* ZnAl2Se2S2 in P2: PBEsol+D3 (remark: doubtful: it includes the strain energy of another functional's geometry) formation energy referenced to the P-42m phases of ZnAl2Se4 and ZnAl2S4 5.248 meV/atom